First-principles data

| Crystal | Case | Theory | Remark | Result |
|---|---|---|---|---|
| amorphous In-Ga-Zn oxide (In:Ga:Zn = 2:1:1) | O atom (bonded to 2 In and 1 Ga; 2.62 Å from the defect) at an O vacancy with one H 2.3 Å away (charge -1; as H on metal; the missing O was bonded to 1 In and 2 Ga; the metals nearest to the vacant site are Ga at 1.7 Å, In at 1.7 Å, Ga at 2.2 Å, Zn at 3.2 Å and In at 3.2 Å) | r2SCAN | such values missed their lab check; a learned potential made the glass; it may ionize in a larger cell; metals trap two of the electrons, and in HSE06 such forms are almost never as stable as charge +1 | C_Q(¹⁷O) 5.36 MHz; asymmetry parameter η of the electric field gradient tensor 0.60 |
| amorphous InGaZnO_x (In/Ga/Zn molar ratio 1/1/2) | O atom (bonded to 3 In and 1 Ga; 3.63 Å from the defect) at interstitial H (charge +1; as a hydroxyl; nearest metals Ga at 2.5 Å, In at 2.7 Å, Zn at 2.7 Å, Zn at 2.7 Å and Zn at 2.9 Å) | LAK on r²SCAN geometries | such values missed their lab check; a learned potential made the glass | C_Q(¹⁷O) -2.55 MHz |
| amorphous InGaZnO_x (In/Ga/Zn molar ratio 1/3/2) | O atom (bonded to 1 In and 2 Zn; 2.88 Å from the defect) at interstitial H (charge +1; as a hydroxyl; nearest metals Ga at 2.4 Å, Zn at 2.6 Å, Ga at 2.7 Å, Ga at 2.9 Å and Zn at 3.0 Å) | LAK on r²SCAN geometries | such values missed their lab check; a learned potential made the glass | C_Q(¹⁷O) 3.89 MHz |
| amorphous gallium zinc oxide with an atomic Ga:Zn ratio of 2:1 | O atom (bonded to 2 Ga and 2 Zn; 2.81 Å from the defect) at interstitial H (charge -1; as a hydroxyl; nearest metals Zn at 2.3 Å, Ga at 2.4 Å, Zn at 2.9 Å, Ga at 2.9 Å and Ga at 3.1 Å) | LAK on r²SCAN geometries | such values missed their lab check; a learned potential made the glass; metals trap two of the electrons; includes a lasting rearrangement of the glass | C_Q(¹⁷O) 2.13 MHz |
| amorphous In-Ga-Zn oxide (In:Ga:Zn = 3:2:1) | O atom (bonded to 3 In and 1 Zn; 3.01 Å from the defect) at an O vacancy (charge 0; the missing O was bonded to 2 In, 1 Ga and 1 Zn; nearest metals Ga at 1.5 Å, In at 2.1 Å, In at 2.6 Å, Zn at 2.9 Å and Zn at 3.0 Å) | r2SCAN | such values missed their lab check; a learned potential made the glass; the sign means little, as η is near 1 | C_Q(¹⁷O) 2.87 MHz; asymmetry parameter η of the electric field gradient tensor 0.91 |
| amorphous In-Ga oxide (In:Ga = 1:1) | O atom (bonded to 4 In; to 3 In without the defect; 2.94 Å from the defect) at interstitial H (charge -1; as H on metal; nearest metals In at 1.8 Å, In at 2.1 Å, In at 3.1 Å, Ga at 3.3 Å and Ga at 3.3 Å) | r2SCAN | such values missed their lab check; a learned potential made the glass; usually not the lowest form at this charge; includes a lasting rearrangement of the glass | C_Q(¹⁷O) -4.16 MHz; asymmetry parameter η of the electric field gradient tensor 0.17 |
| amorphous indium gallium oxide with an atomic In:Ga ratio of 1:2 | O atom (bonded to 1 In and 2 Ga; 3.21 Å from the defect) at interstitial H (charge +1; as a hydroxyl; nearest metals Ga at 2.5 Å, In at 2.6 Å, Ga at 2.6 Å, In at 2.7 Å and In at 2.9 Å) | r2SCAN | such values missed their lab check; a learned potential made the glass | C_Q(¹⁷O) 6.17 MHz; asymmetry parameter η of the electric field gradient tensor 0.10 |
| amorphous Ga-Zn oxide (Ga:Zn = 1:5) | O atom (bonded to 2 Ga and 1 Zn at 1.86 to 1.92 Å), defect-free, quenched sample 7 | r²SCAN with semicore states | such values missed their lab check; a learned potential made the glass | C_Q(¹⁷O) 6.17 MHz |
| amorphous InGaZnO_x (In/Ga/Zn molar ratio 1/2/1) | O atom (bonded to 1 In and 2 Ga; 3.92 Å from the defect) at interstitial H (charge +1; as a hydroxyl; nearest metals Ga at 2.4 Å, Ga at 2.5 Å, In at 2.6 Å, Ga at 2.7 Å and In at 3.0 Å) | LAK on r²SCAN geometries | such values missed their lab check; a learned potential made the glass | C_Q(¹⁷O) 5.61 MHz |
| amorphous In-Zn oxide (In:Zn = 1:5) | O atom (bonded to 1 In and 3 Zn; 3.96 Å from the defect) at interstitial H (charge +1; as a hydroxyl; nearest metals Zn at 2.4 Å, Zn at 2.4 Å, Zn at 2.6 Å, Zn at 2.6 Å and In at 2.7 Å) | HSE06 on r²SCAN geometries | such values missed their lab check; a learned potential made the glass; the sign means little, as η is near 1 | C_Q(¹⁷O) -2.36 MHz |
| amorphous InGaZnO_x (In/Ga/Zn molar ratio 1/3/6) | O atom (bonded to 1 In, 1 Ga and 1 Zn; 3.20 Å from the defect) at interstitial H (charge +1; as a hydroxyl; nearest metals Ga at 2.5 Å, Zn at 2.6 Å, In at 3.0 Å, Zn at 3.0 Å and Zn at 3.1 Å) | LAK on r²SCAN geometries | such values missed their lab check; a learned potential made the glass | C_Q(¹⁷O) 5.14 MHz |
| non-crystalline In2O3 | O atom (bonded to 4 In; 3.04 Å from the defect) at an O vacancy holding one H (charge +1; as H on metal; the missing O was bonded to 4 In; nearest metals In at 2.1 Å, In at 2.1 Å, In at 2.4 Å, In at 2.5 Å and In at 3.5 Å) | LAK on r²SCAN geometries | such values missed their lab check; a learned potential made the glass | C_Q(¹⁷O) 1.22 MHz |